[LAK on r2SCAN geometries] amorphous InGaO_x (In/Ga = 2/1), H atom (neighbours Ga at 1.61 Å (which has 3 O), Ga at 1.83 Å (4 O); nearest O at 2.50 and 2.50 Å) at an O vacancy holding two H (charge +2; as one H on metal and a hydroxyl; the missing O was bonded to 2 In and 2 Ga; nearest metals Ga at 1.8 Å, Ga at 1.9 Å, In at 2.7 Å, In at 3.2 Å and Ga at 3.5 Å) (remark: such values missed their lab check, which had only other elements; a learned potential made the glass; includes a lasting rearrangement of the glass): C_Q (e²qQ/h) of ²H = 0.082 MHz, asymmetry parameter η of the electric field gradient tensor = 0.34
[HSE06 on r2SCAN geometries] amorphous mixed oxide of indium, gallium and zinc in the atomic proportions 3:1:1, H atom (of a hydroxyl; nearest O at 0.984 and 1.72 Å; its O has In at 2.12 Å (which has 6 O), In at 2.28 Å (5 O)) at interstitial H (charge -1; as a hydroxyl; nearest metals Ga at 2.4 Å, In at 2.5 Å, In at 2.6 Å, Ga at 2.9 Å and In at 3.1 Å) (remark: such values missed their lab check, which had only other elements; a learned potential made the glass; it may ionize in a larger cell; metals trap two of the electrons, and in HSE06 such forms are almost never as stable as charge +1; includes a lasting rearrangement of the glass): C_Q (e²qQ/h) of ²H = 0.232 MHz, asymmetry parameter η of the electric field gradient tensor = 0.11
[HSE06 on r2SCAN geometries] amorphous mixed oxide of indium, gallium and zinc in the atomic proportions 2:2:1, H atom (of a hydroxyl; nearest O at 0.989 and 1.80 Å; its O has In at 2.32 Å (which has 6 O), In at 2.34 Å (5 O), In at 2.35 Å (6 O)) at interstitial H (charge +1; as a hydroxyl; nearest metals In at 2.7 Å, Zn at 2.9 Å, In at 3.0 Å, Zn at 3.0 Å and In at 3.0 Å) (remark: such values missed their lab check, which had only other elements; a learned potential made the glass; includes a lasting rearrangement of the glass): C_Q (e²qQ/h) of ²H = 0.223 MHz, asymmetry parameter η of the electric field gradient tensor = 0.02
[HSE06 on r2SCAN geometries] amorphous GaZnO_x (Ga/Zn = 1/1), H atom (of a hydroxyl; nearest O at 0.996 and 1.59 Å; its O has Ga at 1.83 Å (which has 4 O), Zn at 1.95 Å (4 O)) at interstitial H (charge -1; as a hydroxyl; nearest metals Ga at 2.4 Å, Zn at 2.5 Å, Zn at 2.5 Å, Ga at 2.8 Å and Ga at 3.0 Å) (remark: such values missed their lab check, which had only other elements; a learned potential made the glass; metals trap two of the electrons): C_Q (e²qQ/h) of ²H = 0.196 MHz, asymmetry parameter η of the electric field gradient tensor = 0.15
[LAK on r2SCAN geometries] amorphous InZnO_x (In/Zn = 1/5), H atom (neighbours Zn at 1.63 Å (which has 3 O), Zn at 1.67 Å (3 O); nearest O at 2.57 and 2.85 Å) at interstitial H (charge -1; as H on metal; nearest metals Zn at 1.6 Å, Zn at 1.7 Å, Zn at 2.9 Å, Zn at 3.2 Å and Zn at 3.2 Å) (remark: such values missed their lab check, which had only other elements; a learned potential made the glass; usually not the lowest form at this charge; includes a lasting rearrangement of the glass; the sign means little, as η is near 1): C_Q (e²qQ/h) of ²H = 0.052 MHz, asymmetry parameter η of the electric field gradient tensor = 0.93
[r2SCAN meta-GGA] amorphous InGaO_x (In/Ga = 3/1), H atom (of a hydroxyl; nearest O at 0.981 and 1.97 Å; its O has In at 2.29 Å (which has 6 O), In at 2.40 Å (6 O), In at 2.44 Å (6 O)) at interstitial H (charge +1; as a hydroxyl; nearest metals In at 2.5 Å, In at 2.7 Å, In at 2.9 Å, In at 3.2 Å and In at 3.3 Å) (remark: such values missed their lab check, which had only other elements; a learned potential made the glass): C_Q (e²qQ/h) of ²H = 0.250 MHz, asymmetry parameter η of the electric field gradient tensor = 0.07
[r2SCAN meta-GGA] amorphous Ga-Zn oxide (Ga:Zn = 2:1), H atom (neighbours Ga at 1.68 Å (which has 3 O), Ga at 1.75 Å (4 O); nearest O at 2.67 and 2.71 Å) at an O vacancy holding two H (charge +2; as one H on metal and a hydroxyl; the missing O was bonded to 2 Ga and 1 Zn; nearest metals Ga at 1.8 Å, Ga at 1.9 Å, Zn at 3.2 Å, Ga at 3.4 Å and Ga at 3.5 Å) (remark: such values missed their lab check, which had only other elements; a learned potential made the glass): C_Q (e²qQ/h) of ²H = 0.085 MHz, asymmetry parameter η of the electric field gradient tensor = 0.10
[LAK on r2SCAN geometries] amorphous Ga₂O₃, H atom (neighbours Ga at 1.67 Å (which has 4 O), Ga at 1.89 Å (4 O); nearest O at 2.44 and 2.48 Å) at an O vacancy holding one H (charge -1; as H on metal; the missing O was bonded to 3 Ga; nearest metals Ga at 1.9 Å, Ga at 2.0 Å, Ga at 2.2 Å, Ga at 3.0 Å and Ga at 3.2 Å) (remark: such values missed their lab check, which had only other elements; a learned potential made the glass; metals trap two of the electrons): C_Q (e²qQ/h) of ²H = 0.067 MHz, asymmetry parameter η of the electric field gradient tensor = 0.23
[LAK on r2SCAN geometries] amorphous mixed oxide of indium, gallium and zinc in the atomic proportions 1:1:2, H atom (neighbours Ga at 1.62 Å (which has 3 O), Zn at 1.87 Å (3 O); nearest O at 2.76 and 2.91 Å) at an O vacancy holding one H (charge +1; as H on metal; the missing O was bonded to 2 Ga and 1 Zn; nearest metals Ga at 1.7 Å, Zn at 2.1 Å, Ga at 2.4 Å, Zn at 3.5 Å and Zn at 3.6 Å) (remark: such values missed their lab check, which had only other elements; a learned potential made the glass): C_Q (e²qQ/h) of ²H = 0.067 MHz, asymmetry parameter η of the electric field gradient tensor = 0.36
[r2SCAN meta-GGA] amorphous InGaZnO₄, H atom (neighbours In at 1.74 Å (which has 4 O), In at 1.93 Å (4 O); nearest O at 2.26 and 2.33 Å) at an O vacancy holding one H (charge -1; as H on metal; the missing O was bonded to 3 In; nearest metals In at 1.7 Å, In at 1.8 Å, In at 2.2 Å, Zn at 3.1 Å and In at 3.2 Å) (remark: such values missed their lab check, which had only other elements; a learned potential made the glass; it may ionize in a larger cell; metals trap two of the electrons, and in HSE06 such forms are almost never as stable as charge +1): C_Q (e²qQ/h) of ²H = 0.080 MHz, asymmetry parameter η of the electric field gradient tensor = 0.09
[LAK on r2SCAN geometries] amorphous In-Ga-Zn oxide (In:Ga:Zn = 5:1:6), H atom (of a hydroxyl; nearest O at 0.969 and 2.54 Å; its O has Zn at 1.99 Å (which has 5 O), Zn at 2.05 Å (4 O)) at interstitial H (charge -1; as a hydroxyl; nearest metals Zn at 2.3 Å, Zn at 2.4 Å, Zn at 2.5 Å, In at 2.5 Å and Zn at 2.8 Å) (remark: such values missed their lab check, which had only other elements; a learned potential made the glass; it may ionize in a larger cell; metals trap two of the electrons, and in HSE06 such forms are almost never as stable as charge +1): C_Q (e²qQ/h) of ²H = 0.286 MHz, asymmetry parameter η of the electric field gradient tensor = 0.05
[HSE06 on r2SCAN geometries] amorphous Ga-Zn oxide (Ga:Zn = 5:1), H atom (neighbours Ga at 1.56 Å (which has 3 O); nearest O at 2.35 and 2.59 Å) at interstitial H (charge -1; as H on metal; nearest metals Ga at 1.6 Å, Ga at 2.6 Å, Ga at 2.7 Å, Ga at 2.8 Å and Zn at 2.9 Å) (remark: such values missed their lab check, which had only other elements; a learned potential made the glass; usually not the lowest form at this charge): C_Q (e²qQ/h) of ²H = 0.072 MHz, asymmetry parameter η of the electric field gradient tensor = 0.07
[HSE06 on r2SCAN geometries] amorphous In₂O₃, H atom (neighbours In at 1.90 Å (which has 4 O), In at 2.04 Å (5 O); nearest O at 2.57 and 2.64 Å) at interstitial H (charge -1; as H on metal; nearest metals In at 1.9 Å, In at 2.0 Å, In at 2.8 Å, In at 3.0 Å and In at 3.3 Å) (remark: such values missed their lab check, which had only other elements; a learned potential made the glass; usually not the lowest form at this charge): C_Q (e²qQ/h) of ²H = 0.057 MHz, asymmetry parameter η of the electric field gradient tensor = 0.14
[LAK on r2SCAN geometries] amorphous InZnO_x (In/Zn = 1/1), H atom (of a hydroxyl; nearest O at 0.978 and 1.99 Å; its O has Zn at 2.01 Å (which has 4 O), Zn at 2.07 Å (5 O), In at 2.48 Å (5 O)) at interstitial H (charge -1; as a hydroxyl; nearest metals Zn at 2.4 Å, Zn at 2.5 Å, Zn at 2.8 Å, Zn at 2.8 Å and Zn at 2.8 Å) (remark: such values missed their lab check, which had only other elements; a learned potential made the glass; it may ionize in a larger cell; metals trap two of the electrons, and in HSE06 such forms are almost never as stable as charge +1): C_Q (e²qQ/h) of ²H = 0.258 MHz, asymmetry parameter η of the electric field gradient tensor = 0.01
[r2SCAN meta-GGA] amorphous mixed oxide of indium, gallium and zinc in the atomic proportions 2:1:2, H atom (neighbours Ga at 1.71 Å (which has 4 O), Ga at 1.87 Å (4 O); nearest O at 2.45 and 2.65 Å) at an O vacancy holding one H (charge -1; as H on metal; the missing O was bonded to 2 In and 1 Ga; nearest metals Ga at 1.6 Å, In at 1.6 Å, In at 2.8 Å, Ga at 3.2 Å and Zn at 3.5 Å) (remark: such values missed their lab check, which had only other elements; a learned potential made the glass; it may ionize in a larger cell; metals trap two of the electrons, and in HSE06 such forms are almost never as stable as charge +1): C_Q (e²qQ/h) of ²H = 0.068 MHz, asymmetry parameter η of the electric field gradient tensor = 0.09
[r2SCAN meta-GGA] amorphous GaZnO_x (Ga/Zn = 1/5), H atom (of a hydroxyl; nearest O at 0.969 and 2.77 Å; its O has Ga at 1.93 Å (which has 4 O), Zn at 2.07 Å (4 O), Zn at 2.31 Å (5 O)) at interstitial H (charge +1; as a hydroxyl; nearest metals Ga at 2.5 Å, Zn at 2.6 Å, Zn at 2.9 Å, Zn at 2.9 Å and Zn at 3.0 Å) (remark: such values missed their lab check, which had only other elements; a learned potential made the glass): C_Q (e²qQ/h) of ²H = 0.294 MHz, asymmetry parameter η of the electric field gradient tensor = 0.04
[HSE06 on r2SCAN geometries] amorphous mixed oxide of indium, gallium and zinc in the atomic proportions 2:3:1, H atom (neighbours Ga at 1.71 Å (which has 4 O), In at 2.01 Å (5 O); nearest O at 2.48 and 2.51 Å) at an O vacancy holding one H (charge -1; as H on metal; the missing O was bonded to 1 In and 2 Ga; nearest metals In at 1.8 Å, Ga at 1.8 Å, Ga at 2.4 Å, Zn at 2.8 Å and In at 2.9 Å) (remark: such values missed their lab check, which had only other elements; a learned potential made the glass; metals trap two of the electrons, and in HSE06 such forms are almost never as stable as charge +1): C_Q (e²qQ/h) of ²H = 0.042 MHz, asymmetry parameter η of the electric field gradient tensor = 0.80
[r2SCAN meta-GGA] amorphous mixed oxide of indium, gallium and zinc in the atomic proportions 1:4:1, H atom (of a hydroxyl; nearest O at 1.014 and 1.55 Å; its O has Ga at 1.85 Å (which has 4 O), Ga at 2.10 Å (5 O), In at 2.37 Å (5 O)) at interstitial H (charge -1; as a hydroxyl; nearest metals Ga at 2.2 Å, Ga at 2.7 Å, Ga at 2.7 Å, Ga at 2.8 Å and In at 3.0 Å) (remark: such values missed their lab check, which had only other elements; a learned potential made the glass; metals trap two of the electrons, and in HSE06 such forms are almost never as stable as charge +1; includes a lasting rearrangement of the glass): C_Q (e²qQ/h) of ²H = 0.168 MHz, asymmetry parameter η of the electric field gradient tensor = 0.08
[LAK on r2SCAN geometries] amorphous mixed oxide of indium, gallium and zinc in the atomic proportions 1:1:4, H atom (of a hydroxyl; nearest O at 0.982 and 1.81 Å; its O has Zn at 1.99 Å (which has 4 O), In at 2.17 Å (6 O), Ga at 2.27 Å (5 O)) at interstitial H (charge +1; as a hydroxyl; nearest metals Zn at 2.3 Å, Ga at 2.6 Å, Ga at 2.7 Å, In at 2.9 Å and Zn at 2.9 Å) (remark: such values missed their lab check, which had only other elements; a learned potential made the glass): C_Q (e²qQ/h) of ²H = 0.242 MHz, asymmetry parameter η of the electric field gradient tensor = 0.01
[HSE06 on r2SCAN geometries] amorphous mixed oxide of indium, gallium and zinc in the atomic proportions 1:2:1, H atom (of a hydroxyl; nearest O at 0.994 and 1.81 Å; its O has Ga at 2.03 Å (which has 5 O), Zn at 2.04 Å (4 O), In at 2.16 Å (6 O)) at interstitial H (charge +1; as a hydroxyl; nearest metals Zn at 2.4 Å, Ga at 2.5 Å, In at 2.7 Å, Zn at 2.8 Å and Zn at 2.9 Å) (remark: such values missed their lab check, which had only other elements; a learned potential made the glass): C_Q (e²qQ/h) of ²H = 0.211 MHz, asymmetry parameter η of the electric field gradient tensor = 0.01
[HSE06 on r2SCAN geometries] amorphous InGaO_x (In/Ga = 1/5), H atom (neighbours Ga at 1.53 Å (which has 3 O); nearest O at 2.33 and 2.76 Å) at interstitial H (charge -1; as H on metal; nearest metals Ga at 1.5 Å, Ga at 2.7 Å, Ga at 2.9 Å, In at 3.2 Å and Ga at 3.3 Å) (remark: such values missed their lab check, which had only other elements; a learned potential made the glass; usually not the lowest form at this charge; includes a lasting rearrangement of the glass): C_Q (e²qQ/h) of ²H = 0.079 MHz, asymmetry parameter η of the electric field gradient tensor = 0.06
[HSE06 on r2SCAN geometries] amorphous mixed oxide of indium, gallium and zinc in the atomic proportions 5:1:3, H atom (neighbours In at 1.74 Å (which has 3 O), Zn at 1.98 Å (4 O), In at 2.34 Å (5 O); nearest O at 2.44 and 2.46 Å) at an O vacancy with one H 2.4 Å away (charge -1; as H on metal; the missing O was bonded to 2 In, 1 Ga and 1 Zn; the metals nearest to the vacant site are In at 1.5 Å, In at 1.8 Å, Zn at 2.6 Å, Ga at 2.9 Å and Zn at 3.7 Å) (remark: such values missed their lab check, which had only other elements; a learned potential made the glass; it may ionize in a larger cell; metals trap two of the electrons, and in HSE06 such forms are almost never as stable as charge +1): C_Q (e²qQ/h) of ²H = 0.063 MHz, asymmetry parameter η of the electric field gradient tensor = 0.47
[HSE06 on r2SCAN geometries] amorphous mixed oxide of indium, gallium and zinc in the atomic proportions 2:1:1, H atom (neighbours In at 1.77 Å (which has 5 O); nearest O at 2.78 and 2.90 Å) at interstitial H (charge -1; as H on metal; nearest metals In at 1.8 Å, In at 2.7 Å, Zn at 2.8 Å, Zn at 2.9 Å and Zn at 3.5 Å) (remark: such values missed their lab check, which had only other elements; a learned potential made the glass; usually not the lowest form at this charge): C_Q (e²qQ/h) of ²H = 0.057 MHz, asymmetry parameter η of the electric field gradient tensor = 0.01
[r2SCAN meta-GGA] amorphous InGaO_x (In/Ga = 1/1), H atom (of a hydroxyl; nearest O at 1.110 and 1.260 Å; its O has Ga at 1.83 Å (which has 4 O), In at 2.16 Å (6 O), In at 2.26 Å (7 O)) at interstitial H (charge +1; as a hydroxyl; nearest metals Ga at 2.4 Å, Ga at 2.5 Å, In at 2.6 Å, In at 2.6 Å and In at 2.7 Å) (remark: such values missed their lab check, which had only other elements; a learned potential made the glass): C_Q (e²qQ/h) of ²H = 0.055 MHz, asymmetry parameter η of the electric field gradient tensor = 0.22
[r2SCAN meta-GGA] amorphous InZnO_x (In/Zn = 1/2), H atom (of a hydroxyl; nearest O at 0.970 and 2.68 Å; its O has Zn at 2.00 Å (which has 4 O), Zn at 2.03 Å (4 O), Zn at 2.13 Å (4 O)) at interstitial H (charge -1; as a hydroxyl; nearest metals Zn at 2.3 Å, In at 2.4 Å, Zn at 2.5 Å, Zn at 2.6 Å and In at 3.1 Å) (remark: such values missed their lab check, which had only other elements; a learned potential made the glass; it may ionize in a larger cell; metals trap two of the electrons, and in HSE06 such forms are almost never as stable as charge +1; includes a lasting rearrangement of the glass): C_Q (e²qQ/h) of ²H = 0.289 MHz, asymmetry parameter η of the electric field gradient tensor = 0.03
[r2SCAN meta-GGA] amorphous mixed oxide of indium, gallium and zinc in the atomic proportions 3:2:1, H atom (neighbours Ga at 1.68 Å (which has 3 O), Ga at 1.79 Å (3 O); nearest O at 2.64 and 2.69 Å) at an O vacancy holding one H (charge +1; as H on metal; the missing O was bonded to 2 In and 2 Ga; nearest metals Ga at 1.8 Å, Ga at 2.1 Å, In at 2.5 Å, In at 2.6 Å and In at 3.6 Å) (remark: such values missed their lab check, which had only other elements; a learned potential made the glass): C_Q (e²qQ/h) of ²H = 0.051 MHz, asymmetry parameter η of the electric field gradient tensor = 0.68
[LAK on r2SCAN geometries] amorphous mixed oxide of indium, gallium and zinc in the atomic proportions 2:1:3, H atom (of a hydroxyl; nearest O at 0.967 and 2.35 Å; its O has In at 2.20 Å (which has 6 O), In at 2.20 Å (5 O), In at 2.48 Å (4 O)) at interstitial H (charge -1; as a hydroxyl; nearest metals In at 2.5 Å, In at 2.5 Å, Zn at 2.9 Å, In at 2.9 Å and Zn at 3.0 Å) (remark: such values missed their lab check, which had only other elements; a learned potential made the glass; metals trap two of the electrons, and in HSE06 such forms are almost never as stable as charge +1; includes a lasting rearrangement of the glass): C_Q (e²qQ/h) of ²H = 0.302 MHz, asymmetry parameter η of the electric field gradient tensor = 0.05
[HSE06 on r2SCAN geometries] amorphous InZnO_x (In/Zn = 5/1), H atom (neighbours In at 1.88 Å (which has 5 O), In at 1.94 Å (4 O); nearest O at 2.64 and 2.65 Å) at an O vacancy holding one H (charge +1; as H on metal; the missing O was bonded to 3 In; nearest metals In at 1.9 Å, In at 2.0 Å, In at 2.1 Å, Zn at 3.5 Å and In at 3.5 Å) (remark: such values missed their lab check, which had only other elements; a learned potential made the glass): C_Q (e²qQ/h) of ²H = 0.058 MHz, asymmetry parameter η of the electric field gradient tensor = 0.08
[LAK on r2SCAN geometries] amorphous In-Zn oxide (In:Zn = 2:1), H atom (of a hydroxyl; nearest O at 0.974 and 1.84 Å; its O has Zn at 1.91 Å (which has 4 O), In at 2.29 Å (6 O)) at an O vacancy holding two H (charge +2; as one H on metal and a hydroxyl; the missing O was bonded to 4 In; nearest metals In at 2.1 Å, In at 2.3 Å, In at 2.3 Å, In at 2.7 Å and Zn at 3.7 Å) (remark: such values missed their lab check, which had only other elements; a learned potential made the glass): C_Q (e²qQ/h) of ²H = 0.260 MHz, asymmetry parameter η of the electric field gradient tensor = 0.08
[LAK on r2SCAN geometries] amorphous mixed oxide of indium, gallium and zinc in the atomic proportions 4:1:1, H atom (of a hydroxyl; nearest O at 1.019 and 1.58 Å; its O has Ga at 1.94 Å (which has 4 O), In at 2.20 Å (3 O), In at 2.32 Å (6 O)) at interstitial H (charge -1; as a hydroxyl; nearest metals Ga at 2.5 Å, Ga at 2.5 Å, In at 2.6 Å, In at 2.7 Å and In at 2.8 Å) (remark: such values missed their lab check, which had only other elements; a learned potential made the glass; the structure isn't a minimum in HSE06; metals trap two of the electrons, and in HSE06 such forms are almost never as stable as charge +1): C_Q (e²qQ/h) of ²H = 0.151 MHz, asymmetry parameter η of the electric field gradient tensor = 0.06
[r2SCAN meta-GGA] amorphous mixed oxide of indium, gallium and zinc in the atomic proportions 3:1:2, H atom (neighbours Ga at 1.64 Å (which has 4 O), In at 2.16 Å (5 O); nearest O at 2.42 and 2.56 Å) at an O vacancy with one H 2.0 Å away (charge -1; as H on metal; the missing O was bonded to 3 In; the metals nearest to the vacant site are In at 1.7 Å, In at 1.7 Å, In at 2.2 Å, Ga at 3.6 Å and Ga at 3.6 Å) (remark: such values missed their lab check, which had only other elements; a learned potential made the glass; metals trap two of the electrons, and in HSE06 such forms are almost never as stable as charge +1): C_Q (e²qQ/h) of ²H = 0.056 MHz, asymmetry parameter η of the electric field gradient tensor = 0.35
[HSE06 on r2SCAN geometries] amorphous InZnO_x (In/Zn = 1/3), H atom (of a hydroxyl; nearest O at 1.033 and 1.47 Å; its O has Zn at 1.99 Å (which has 4 O), Zn at 1.99 Å (4 O), Zn at 1.99 Å (4 O)) at interstitial H (charge +1; as a hydroxyl; nearest metals Zn at 2.4 Å, Zn at 2.4 Å, Zn at 2.5 Å, Zn at 2.5 Å and In at 3.0 Å) (remark: such values missed their lab check, which had only other elements; a learned potential made the glass; includes a lasting rearrangement of the glass): C_Q (e²qQ/h) of ²H = 0.126 MHz, asymmetry parameter η of the electric field gradient tensor = 0.12